Relaxed structures from a DFT study of an N vacancy near the interface of SiO2 on the polar faces of Al0.25Ga0.75N

They can include metastable forms and reference structures, such as a clean host or a free molecule. Learned potentials proposed many of the starting structures, and made any amorphous part.

A periodic cell (Al20Ga59H6N74O73Si33, charge -4, net moment 1 μB), relaxed in r2SCAN:
265
Lattice="11.4786 0 0 -0.4415 11.4701 0 0.8757 -0.6175 24.9292" pbc="T T T"
N 2.204 8.856 0.339
N 8.448 7.202 0.469
N 4.591 11.11 0.483
N 9.348 4.176 0.646
N 5.376 7.957 0.605
N 6.194 4.915 0.7
N 3.247 5.739 0.659
N 0.1 6.463 0.659
N 1.822 0.416 0.821
N 7.174 1.93 0.835
N 0.983 3.409 0.82
N 10.702 9.584 0.811
N 7.735 10.353 0.772
N 10.323 1.154 0.903
N 4.083 2.712 0.919
Ga 4.013 9.346 1.097
Ga 1.868 7.047 1.24
Ga 10.238 7.732 1.24
Ga 6.738 0.106 1.332
Ga 3.701 0.857 1.298
Ga 11.102 4.717 1.33
Ga 7.976 5.431 1.256
Ga 7.152 8.543 1.301
Al 1.001 10.069 1.287
Ga 8.956 2.414 1.404
Ga 2.742 3.997 1.411
Al 4.969 6.209 1.351
Al 9.427 10.869 1.423
Al 0.548 1.669 1.451
Ga 5.855 3.197 1.496
N 3.973 9.307 3.007
N 7.968 5.465 3.22
N 4.948 6.24 3.222
N 1.909 7.019 3.198
N 10.207 7.731 3.193
N 7.073 8.506 3.213
N 1.036 9.988 3.177
N 6.714 0.11 3.256
N 3.676 0.87 3.251
N 0.575 1.655 3.298
N 8.914 2.425 3.33
N 2.754 4.011 3.323
N 11.108 4.703 3.261
N 9.382 10.809 3.273
N 5.849 3.233 3.394
Ga 1.905 0.329 3.868
Ga 10.264 1.133 3.921
Ga 4.062 2.664 3.947
Ga 0.983 3.455 3.942
Ga 9.325 4.235 3.93
Al 6.236 5.021 3.93
Al 3.217 5.775 3.919
Ga 0.113 6.499 3.878
Ga 8.419 7.256 3.896
Al 5.241 8.109 3.891
Al 2.363 8.756 3.863
Ga 10.719 9.515 3.857
Ga 7.582 10.277 3.932
Ga 4.518 10.986 3.909
Ga 7.14 1.886 3.968
N 1.886 0.339 5.802
N 10.27 1.147 5.839
N 6.226 5.015 5.813
N 3.082 5.663 5.776
N 0.118 6.454 5.835
N 8.429 7.275 5.828
N 2.329 8.717 5.759
N 10.715 9.521 5.788
N 7.634 10.404 5.841
N 7.118 1.865 5.894
N 4.049 2.632 5.882
N 0.914 3.436 5.861
N 9.365 4.24 5.866
N 4.549 10.996 5.853
Al 4.343 8.974 6.245
Al 6.71 0.069 6.448
Ga 0.562 1.623 6.438
Ga 8.912 2.414 6.439
Al 11.117 4.704 6.444
Al 1.903 6.973 6.402
Ga 10.213 7.744 6.424
Ga 1.035 9.993 6.404
Ga 9.388 10.805 6.422
Ga 3.669 0.797 6.464
Ga 5.821 3.231 6.488
Ga 2.711 3.939 6.459
Ga 7.971 5.508 6.515
Ga 4.894 6.459 6.515
Ga 6.915 8.536 6.475
N 11.133 4.652 8.334
N 1.896 6.933 8.319
N 4.165 9.172 8.312
N 6.717 0.092 8.352
N 3.62 0.855 8.445
N 0.589 1.572 8.377
N 8.922 2.387 8.362
N 2.762 3.885 8.41
N 10.231 7.731 8.366
N 1.014 10.058 8.355
N 9.391 10.777 8.36
N 5.816 3.202 8.456
N 7.982 5.423 8.48
N 7.144 8.464 8.543
N 5.01 6.16 8.644
Ga 10.256 1.105 8.932
Ga 0.092 6.46 8.916
Ga 2.37 8.754 8.887
Al 1.867 0.319 8.97
Ga 7.156 1.878 9.005
Al 4.075 2.653 8.952
Ga 0.987 3.375 9.02
Ga 9.363 4.163 9.02
Ga 10.726 9.504 8.987
Ga 7.606 10.259 8.97
Ga 4.529 10.952 8.95
Ga 3.233 5.66 9.065
Ga 8.48 7.222 9.109
Al 5.407 7.952 9.102
Al 6.276 4.921 9.177
N 4.056 2.662 10.823
N 0.122 6.481 10.847
N 2.314 8.709 10.832
N 1.847 0.357 10.879
N 10.246 1.122 10.851
N 10.688 9.523 10.934
N 7.612 10.297 10.909
N 7.224 1.881 10.955
N 0.957 3.302 10.971
N 9.401 4.088 10.952
N 4.48 10.958 10.997
N 3.144 5.697 11.097
N 8.505 7.193 11.066
N 5.349 8.027 11.111
Ga 3.643 0.865 11.22
N 6.301 4.893 11.164
Al 1.84 6.983 11.197
Ga 9.373 10.807 11.366
Ga 6.712 0.099 11.525
Al 0.501 1.532 11.508
Ga 11.178 4.678 11.494
Al 8.972 2.347 11.557
Ga 5.809 3.052 11.605
Ga 7.189 8.519 11.645
Al 3.946 9.215 11.648
Ga 2.709 3.854 11.684
Ga 8.142 5.388 11.716
Ga 10.286 7.741 11.698
Ga 0.994 10.006 11.679
Ga 4.951 6.213 11.796
O 11.681 1.047 13.156
O 5.341 2.155 13.16
H 2.75 3.678 13.207
O 11.43 5.127 13.248
H 10.518 7.846 13.211
O 6.908 -0.107 13.303
O 9.252 2.135 13.27
O 3.227 9.092 13.261
O 8.74 5.277 13.445
O 7.56 8.907 13.423
O 4.996 6.212 13.669
O 9.073 11.06 13.841
Si 10.276 1.093 13.949
Si 7.516 10.395 14.02
Si 10.154 5.248 14.202
Si 5.411 2.374 14.735
Si 3.241 9.191 14.861
O 6.508 3.567 14.982
Si 4.367 6.34 15.134
O 4.239 10.42 15.132
O 3.902 2.728 15.23
O 10.211 6.553 15.221
O 10.29 4.029 15.27
O 3.132 5.264 15.287
O 10.7 1.479 15.48
O 3.743 7.792 15.455
O 6.938 10.412 15.555
O 5.904 1.164 15.696
O 1.306 3.233 15.684
O 1.859 9.451 15.73
Si 2.834 3.767 15.827
Si 5.482 11.04 15.931
Si 11.213 2.943 15.988
O 7.973 5.5 16.111
Si 7.335 3.999 16.283
O 5.394 6.223 16.424
Si 9.119 6.644 16.384
O 8.698 8.22 16.592
O 10.93 9.686 16.695
O 8.383 2.889 16.822
Si 1.007 9.39 17.102
O 3.131 3.812 17.405
Si 9.495 9.382 17.404
O 6.267 4.078 17.519
O 5.152 10.655 17.465
O 10.865 3.017 17.594
O 8.599 10.709 17.721
O 9.695 6.224 17.848
Si 5.832 5.6 17.856
O 1.086 7.966 17.931
Si 9.334 2.906 18.142
O 1.529 10.557 18.14
O 7.127 6.217 18.667
Si 3.243 4.635 18.761
O 4.559 5.587 18.846
O 1.957 5.599 18.91
O 9.906 8.876 18.894
Si 5.517 -0.372 19.002
O 9.16 1.546 18.986
Si 8.668 5.75 19.012
Si 8.582 0.047 19.077
O 4.561 0.939 19.144
O 8.874 4.138 19.112
Si 1.487 7.102 19.263
O 7.012 0.105 19.358
Si 1.756 -0.356 19.658
O 3.389 3.461 19.843
O 4.577 9.782 19.836
O 2.132 1.201 19.869
O 2.736 7.864 19.943
Si 3.604 1.882 20.073
O 11.258 10.881 20.068
Si 10.062 9.816 20.211
O 11.744 6.858 20.324
O 9.103 6.467 20.383
O 8.746 10.726 20.361
Si 3.353 9.154 20.705
O 2.214 10.303 20.721
Si 10.374 7.121 21.143
O 10.28 8.723 21.354
O 4.302 1.917 21.515
O 5.743 -0.239 22.052
O 3.622 8.692 22.235
Si 5.215 1.167 22.597
O 10.209 6.49 22.652
O 1.49 7.334 23.135
O 6.157 8.65 23.07
O 5.307 4.166 23.195
O 11.466 4.253 23.242
O 6.43 1.94 23.337
O 10.164 1.928 23.332
O 8.746 4.095 23.306
O 2.721 4.765 23.267
O 7.423 6.288 23.332
O 4.701 6.601 23.444
O 8.194 -0.545 23.456
O 1.511 0.922 23.455
Si 2.605 8.418 23.505
O 8.758 8.364 23.477
Ga 6.009 10.387 23.486
O 1.923 9.911 23.556
O 10.317 10.391 23.555
O 4.081 0.667 23.706
Ga 6.987 3.731 23.719
Ga 1.138 5.596 23.656
Si 8.966 6.786 23.677
Si 10.17 3.47 23.766
Si 4.177 5.096 23.801
Si 6.151 7.253 23.775
Ga 11.249 0.626 23.877
Si 8.846 9.89 23.947
Si 2.661 -0.034 24.003
H 8.012 1.292 24.74
H 1.88 2.776 24.725
H 11.525 9.052 24.72
H 5.053 2.142 24.838

A periodic cell (Al20Ga59H6N74O73Si33, charge -4, net moment 1 μB), relaxed in r2SCAN:
265
Lattice="11.4786 0 0 -0.4415 11.4701 0 0.8757 -0.6175 24.9292" pbc="T T T"
N 2.232 8.858 0.365
N 8.459 7.201 0.464
N 4.59 11.095 0.508
N 9.354 4.178 0.643
N 5.388 7.956 0.621
N 6.196 4.922 0.71
N 3.262 5.741 0.674
N 0.111 6.463 0.657
N 1.827 0.422 0.818
N 7.175 1.933 0.829
N 0.989 3.412 0.809
N 10.708 9.584 0.796
N 7.742 10.36 0.765
N 10.329 1.158 0.89
N 4.091 2.714 0.915
Ga 4.038 9.331 1.146
Ga 1.875 7.045 1.243
Ga 10.249 7.732 1.228
Ga 6.746 0.11 1.329
Ga 3.703 0.861 1.293
Ga 11.107 4.717 1.325
Ga 7.983 5.43 1.254
Ga 7.177 8.548 1.28
Al 1.005 10.074 1.272
Al 0.551 1.673 1.44
Ga 8.96 2.415 1.393
Ga 2.745 3.994 1.405
Al 4.979 6.215 1.373
Al 9.437 10.874 1.408
Ga 5.86 3.2 1.496
N 4.018 9.274 3.085
N 3.678 0.866 3.243
N 7.968 5.462 3.217
N 1.916 7.015 3.2
N 10.221 7.729 3.179
N 7.115 8.513 3.188
N 1.045 9.986 3.16
N 6.716 0.113 3.253
N 0.577 1.657 3.286
N 8.913 2.424 3.318
N 2.757 4.008 3.314
N 11.11 4.701 3.252
N 4.957 6.264 3.26
N 9.392 10.812 3.258
N 5.848 3.239 3.391
Ga 10.723 9.514 3.845
Ga 1.903 0.332 3.86
Ga 10.266 1.136 3.912
Ga 4.062 2.663 3.946
Ga 0.984 3.453 3.94
Ga 9.327 4.23 3.925
Al 3.212 5.761 3.921
Ga 0.115 6.493 3.875
Ga 8.443 7.246 3.88
Al 5.346 8.1 3.906
Al 2.349 8.755 3.853
Ga 7.599 10.292 3.914
Ga 4.52 11.004 3.909
Ga 7.14 1.893 3.967
Al 6.24 5.018 3.95
N 2.33 8.705 5.744
N 1.876 0.33 5.782
N 10.255 1.137 5.823
N 6.202 5.02 5.827
N 3.07 5.647 5.774
N 0.111 6.447 5.825
N 8.437 7.256 5.807
N 10.707 9.512 5.77
N 7.615 10.396 5.828
N 4.539 10.95 5.843
N 7.1 1.861 5.886
N 4.042 2.618 5.866
N 0.907 3.431 5.852
N 9.356 4.231 5.855
Ga 0.55 1.616 6.434
Ga 8.899 2.406 6.44
Al 11.107 4.695 6.447
Al 1.888 6.956 6.41
Ga 10.213 7.738 6.426
Ga 6.947 8.53 6.365
Al 4.221 9.001 6.353
Ga 1.021 9.993 6.401
Ga 9.379 10.798 6.421
Al 6.691 0.072 6.454
Ga 3.658 0.785 6.467
Ga 5.798 3.224 6.51
Ga 2.705 3.915 6.477
Ga 7.961 5.491 6.514
Ga 4.825 6.435 6.565
N 6.681 0.087 8.339
N 11.114 4.649 8.328
N 1.875 6.925 8.311
N 4.135 9.186 8.318
N 0.997 10.045 8.333
N 9.365 10.764 8.346
N 3.597 0.845 8.4
N 0.565 1.567 8.354
N 8.903 2.382 8.352
N 2.75 3.866 8.417
N 10.207 7.728 8.357
N 7.082 8.453 8.428
N 5.782 3.187 8.464
N 7.958 5.413 8.466
N 4.981 6.155 8.622
Ga 10.238 1.097 8.931
Ga 0.072 6.454 8.925
Ga 2.337 8.747 8.909
Ga 7.565 10.248 8.943
Al 1.862 0.319 8.974
Ga 7.135 1.866 9.006
Al 4.039 2.602 9.015
Ga 0.968 3.361 9.025
Ga 9.344 4.156 9.023
Ga 10.711 9.505 8.992
Ga 4.477 10.985 9.022
Ga 3.204 5.642 9.089
Ga 8.439 7.222 9.074
Al 5.37 7.95 9.11
Al 6.248 4.908 9.177
N 1.777 0.341 10.818
N 10.206 1.117 10.842
N 11.583 6.478 10.848
N 2.293 8.704 10.836
N 7.202 1.868 10.94
N 4.018 2.612 10.861
N 9.377 4.085 10.95
N 10.668 9.516 10.933
N 7.583 10.276 10.875
N 0.931 3.294 10.966
N 8.472 7.195 11.026
N 4.448 10.947 10.989
N 6.28 4.893 11.146
N 3.123 5.694 11.097
N 5.333 8.011 11.092
Al 1.822 6.982 11.226
Ga 9.344 10.798 11.348
Ga 6.662 0.084 11.505
Al 0.482 1.509 11.486
Ga 11.163 4.667 11.494
Al 8.938 2.339 11.556
Ga 5.77 3.039 11.577
Ga 7.163 8.514 11.64
Al 3.932 9.22 11.646
Ga 3.542 0.821 11.674
Ga 2.703 3.816 11.688
Ga 8.118 5.388 11.703
Ga 10.257 7.74 11.68
Ga 0.986 10.054 11.663
Ga 4.931 6.203 11.802
O 11.653 1.047 13.138
O 5.444 2.215 13.182
H 2.699 3.752 13.221
O 11.416 5.131 13.243
H 10.454 7.826 13.197
O 6.899 -0.122 13.28
O 9.224 2.137 13.268
O 3.252 8.983 13.267
O 8.728 5.303 13.435
O 7.553 8.899 13.411
O 5 6.212 13.675
O 9.06 11.058 13.823
Si 10.257 1.096 13.936
Si 7.507 10.391 14.004
Si 10.14 5.255 14.196
Si 5.429 2.398 14.749
Si 3.262 9.164 14.858
O 6.507 3.595 15.041
Si 4.384 6.337 15.147
O 4.245 10.41 15.105
O 3.912 2.744 15.224
O 10.214 6.554 15.224
O 10.279 4.032 15.263
O 3.135 5.278 15.302
O 10.69 1.484 15.467
O 3.787 7.793 15.505
O 6.939 10.415 15.544
O 5.903 1.167 15.697
O 1.304 3.244 15.676
O 1.878 9.429 15.731
Si 2.835 3.773 15.819
Si 5.478 11.041 15.91
Si 11.211 2.946 15.972
O 7.996 5.498 16.148
Si 7.349 4.001 16.328
O 5.42 6.192 16.431
Si 9.136 6.648 16.398
O 8.712 8.225 16.599
O 10.95 9.683 16.699
O 8.395 2.879 16.844
Si 1.028 9.383 17.101
O 3.129 3.811 17.403
Si 9.514 9.387 17.404
O 5.148 10.652 17.448
O 10.88 3.016 17.586
O 6.3 4.077 17.582
O 8.623 10.717 17.721
Si 5.848 5.601 17.878
O 9.716 6.242 17.865
O 1.1 7.963 17.941
O 1.548 10.549 18.144
Si 9.357 2.907 18.152
O 7.141 6.229 18.69
Si 3.252 4.635 18.756
O 1.966 5.596 18.925
O 4.562 5.596 18.852
O 9.921 8.88 18.897
Si 5.529 -0.372 18.983
O 9.182 1.551 19.005
Si 8.684 5.757 19.02
Si 8.598 0.052 19.075
O 4.578 0.941 19.14
O 8.903 4.145 19.119
O 7.025 0.101 19.342
Si 1.503 7.102 19.27
Si 1.771 -0.359 19.658
O 3.407 3.461 19.84
O 4.59 9.789 19.834
O 2.149 1.199 19.869
O 2.753 7.863 19.955
Si 3.62 1.882 20.066
O 11.273 10.884 20.075
Si 10.074 9.821 20.211
O 11.763 6.864 20.34
O 9.117 6.468 20.397
O 8.757 10.729 20.362
Si 3.37 9.159 20.704
O 2.226 10.303 20.729
Si 10.389 7.128 21.145
O 10.29 8.729 21.359
O 4.314 1.914 21.513
O 5.753 -0.242 22.064
O 3.648 8.701 22.239
Si 5.226 1.169 22.595
O 10.228 6.499 22.66
O 6.168 8.648 23.087
O 5.319 4.178 23.198
O 11.475 4.255 23.241
O 1.53 7.33 23.151
O 6.435 1.946 23.342
O 10.169 1.934 23.326
O 8.753 4.104 23.312
O 2.733 4.752 23.288
O 7.427 6.288 23.342
O 1.52 0.913 23.443
O 8.186 -0.542 23.465
O 4.7 6.608 23.462
Si 2.644 8.416 23.512
O 8.761 8.366 23.479
Ga 6.003 10.381 23.499
O 10.316 10.397 23.545
O 1.946 9.902 23.574
O 4.092 0.669 23.709
Ga 6.994 3.738 23.722
Ga 1.151 5.594 23.654
Si 8.975 6.787 23.673
Si 10.178 3.475 23.763
Si 4.187 5.096 23.813
Si 6.156 7.251 23.788
Ga 11.256 0.63 23.863
Si 8.847 9.895 23.938
Si 2.673 -0.035 23.999
H 8.008 1.294 24.734
H 1.887 2.783 24.714
H 11.532 9.051 24.705
H 5.064 2.144 24.834

A periodic cell (Al20Ga59H6N74O73Si33, charge -3), relaxed in r2SCAN:
265
Lattice="11.4786 0 0 -0.4415 11.4701 0 0.8757 -0.6175 24.9292" pbc="T T T"
N 2.206 8.865 0.352
N 8.44 7.207 0.481
N 4.579 11.114 0.495
N 9.351 4.177 0.647
N 5.371 7.965 0.624
N 6.189 4.926 0.716
N 3.253 5.754 0.685
N 0.102 6.47 0.66
N 1.813 0.429 0.818
N 7.17 1.928 0.829
N 0.99 3.418 0.824
N 10.688 9.587 0.807
N 7.725 10.342 0.786
N 10.318 1.151 0.903
N 4.072 2.735 0.918
Ga 4.007 9.352 1.094
Ga 7.98 5.427 1.246
Ga 1.866 7.056 1.235
Ga 10.237 7.735 1.224
Ga 6.735 0.105 1.322
Ga 3.687 0.878 1.269
Ga 11.103 4.721 1.317
Ga 7.146 8.539 1.306
Al 0.984 10.085 1.26
Al 0.539 1.679 1.441
Ga 8.954 2.413 1.389
Ga 2.738 4.019 1.427
Al 4.975 6.224 1.37
Al 9.415 10.871 1.423
Ga 5.853 3.195 1.478
N 3.958 9.322 3.021
N 3.657 0.897 3.23
N 11.118 4.707 3.249
N 7.984 5.455 3.21
N 1.92 7.033 3.205
N 10.211 7.731 3.179
N 7.063 8.492 3.236
N 1.011 10.009 3.155
N 6.709 0.103 3.256
N 0.564 1.672 3.293
N 8.913 2.421 3.316
N 2.765 4.049 3.348
N 4.971 6.282 3.265
N 9.353 10.803 3.282
N 5.852 3.229 3.376
Al 2.313 8.789 3.824
Ga 10.703 9.516 3.844
Ga 1.89 0.348 3.852
Ga 10.256 1.129 3.911
Ga 4.066 2.682 3.937
Ga 0.99 3.465 3.939
Ga 9.343 4.221 3.914
Al 6.266 5.003 3.918
Al 3.247 5.807 3.926
Ga 0.117 6.499 3.861
Ga 8.44 7.234 3.878
Al 5.238 8.153 3.873
Ga 7.562 10.257 3.933
Ga 4.495 11.039 3.871
Ga 7.146 1.884 3.951
N 2.304 8.758 5.731
N 1.869 0.352 5.78
N 10.246 1.086 5.826
N 9.426 4.189 5.845
N 6.323 4.894 5.791
N 3.291 5.825 5.817
N 0.174 6.444 5.812
N 8.512 7.194 5.804
N 10.694 9.507 5.77
N 4.508 11.073 5.825
N 7.146 1.801 5.873
N 4.06 2.668 5.865
N 0.979 3.466 5.858
N 7.494 10.193 5.867
Al 4.108 9.245 6.228
Ga 0.549 1.63 6.436
Ga 8.928 2.382 6.442
Al 11.156 4.701 6.447
Al 1.922 7.001 6.408
Ga 10.265 7.726 6.432
Ga 0.982 10.03 6.422
Ga 9.319 10.734 6.423
Al 6.692 0.044 6.453
Ga 3.622 0.863 6.473
Ga 5.852 3.157 6.493
Ga 2.781 4.018 6.465
Ga 8.054 5.426 6.508
Ga 6.991 8.256 6.539
Ga 5.193 6.333 6.588
N 4.167 9.175 8.208
N 6.701 0.087 8.337
N 11.139 4.664 8.323
N 1.896 6.944 8.288
N 1.002 10.066 8.347
N 9.37 10.767 8.337
N 3.605 0.863 8.422
N 0.573 1.58 8.356
N 8.918 2.383 8.353
N 5.815 3.198 8.444
N 2.777 3.91 8.396
N 10.234 7.732 8.357
N 7.989 5.412 8.459
N 7.118 8.459 8.495
N 5.017 6.178 8.583
Ga 10.247 1.092 8.94
Ga 0.102 6.469 8.934
Ga 2.351 8.762 8.919
Al 1.846 0.326 9.007
Ga 7.155 1.873 9.012
Al 4.069 2.655 8.963
Ga 0.99 3.381 9.014
Ga 9.377 4.155 9.026
Ga 10.719 9.512 9.043
Ga 7.6 10.262 8.973
Ga 4.508 10.969 8.956
Ga 3.222 5.685 9.075
Ga 8.487 7.211 9.105
Al 5.389 7.968 9.125
Al 6.285 4.914 9.181
N 10.227 1.123 10.848
N 4.058 2.661 10.819
N 2.381 8.679 10.798
N 1.829 0.421 10.867
N 7.213 1.884 10.944
N 0.949 3.334 10.946
N 9.398 4.095 10.945
N 0.134 6.5 10.851
N 10.639 9.524 10.945
N 7.588 10.299 10.889
N 8.487 7.19 11.034
N 4.463 10.96 10.966
N 6.291 4.899 11.141
N 3.149 5.697 11.08
N 5.364 8.025 11.077
Ga 3.603 0.863 11.24
Al 1.854 7.013 11.233
Ga 9.356 10.807 11.417
Ga 6.691 0.099 11.51
Al 0.496 1.559 11.491
Ga 11.179 4.7 11.493
Al 8.96 2.353 11.553
Ga 5.798 3.053 11.605
Ga 7.191 8.521 11.637
Al 3.941 9.204 11.639
Ga 2.705 3.854 11.673
Ga 8.138 5.394 11.712
Ga 10.276 7.764 11.693
Ga 4.944 6.22 11.809
Ga 0.929 10.03 12.095
O 11.656 1.164 13.151
O 5.342 2.155 13.155
H 2.741 3.684 13.194
O 11.428 5.129 13.245
H 10.416 7.777 13.215
O 6.877 -0.129 13.282
O 9.189 2.15 13.269
O 3.352 8.963 13.273
O 8.735 5.283 13.435
O 7.568 8.904 13.406
O 5.005 6.201 13.668
O 9.066 11.077 13.738
Si 10.249 1.131 13.929
Si 7.51 10.395 13.993
Si 10.149 5.244 14.198
Si 5.407 2.366 14.735
Si 3.274 9.142 14.865
O 6.502 3.557 14.99
Si 4.379 6.314 15.141
O 4.252 10.393 15.128
O 3.895 2.709 15.222
O 10.282 4.009 15.247
O 10.214 6.535 15.229
O 3.138 5.242 15.271
O 10.66 1.465 15.474
O 3.772 7.76 15.508
O 6.962 10.425 15.535
O 5.901 1.149 15.684
O 1.297 3.213 15.669
O 1.887 9.411 15.731
Si 2.824 3.749 15.818
Si 5.492 11.027 15.919
Si 11.204 2.926 15.975
O 7.986 5.472 16.123
Si 7.337 3.974 16.292
O 5.418 6.168 16.415
Si 9.124 6.622 16.395
O 8.703 8.199 16.6
O 10.945 9.657 16.696
O 8.386 2.861 16.823
Si 1.026 9.364 17.095
O 3.115 3.801 17.398
Si 9.511 9.358 17.406
O 6.279 4.046 17.539
O 5.176 10.643 17.458
O 10.868 3.005 17.582
O 8.615 10.686 17.725
Si 5.841 5.57 17.861
O 9.702 6.208 17.861
O 1.098 7.948 17.943
Si 9.341 2.885 18.139
O 1.542 10.535 18.137
O 7.132 6.191 18.679
Si 3.243 4.621 18.753
O 4.559 5.573 18.838
O 1.959 5.581 18.929
O 9.919 8.853 18.9
Si 5.534 -0.386 18.994
O 9.177 1.527 18.988
Si 8.674 5.725 19.018
Si 8.595 0.029 19.076
O 4.577 0.923 19.149
O 8.883 4.114 19.115
Si 1.496 7.087 19.273
O 7.026 0.087 19.362
Si 1.765 -0.373 19.65
O 3.401 3.445 19.833
O 4.591 9.771 19.837
O 2.141 1.185 19.863
O 2.746 7.846 19.963
Si 3.611 1.868 20.062
O 11.272 10.859 20.076
Si 10.07 9.799 20.21
O 11.755 6.849 20.345
O 9.11 6.436 20.398
O 8.758 10.711 20.366
Si 3.363 9.147 20.698
O 2.224 10.294 20.723
Si 10.376 7.109 21.143
O 10.272 8.709 21.364
O 4.295 1.913 21.517
O 5.746 -0.232 22.059
O 3.632 8.702 22.243
Si 5.214 1.176 22.595
O 10.213 6.489 22.669
O 1.499 7.336 23.149
O 6.155 8.653 23.093
O 5.302 4.172 23.215
O 11.471 4.246 23.25
O 6.425 1.948 23.349
O 10.148 1.925 23.343
O 8.746 4.108 23.328
O 2.719 4.758 23.304
O 7.414 6.283 23.351
O 8.185 -0.54 23.489
O 1.503 0.928 23.455
O 4.693 6.609 23.466
Si 2.613 8.424 23.5
O 8.742 8.359 23.488
Ga 6.001 10.391 23.486
Ga 1.134 5.6 23.646
O 1.919 9.911 23.574
O 10.309 10.382 23.573
O 4.083 0.669 23.715
Ga 6.985 3.74 23.717
Si 8.962 6.782 23.678
Si 10.171 3.47 23.766
Si 4.175 5.101 23.819
Si 6.147 7.254 23.786
Ga 11.242 0.621 23.865
Si 2.657 -0.027 23.995
Si 8.837 9.883 23.953
H 8.008 1.283 24.734
H 1.902 2.791 24.729
H 11.5 9.063 24.716
H 5.028 2.181 24.836
